- HfTiS3Se (space group Pm), +0.5% biaxial strain in the (100) plane: r²SCAN calculated E_g (direct) 0.481 eV